DFT-r2SCAN gives BiCu₄In₄Sb₃ (P-43m) an energy relative to the composition-weighted average of InCuSb and InCuBi in their F-43m forms of 0.262 meV atom⁻¹.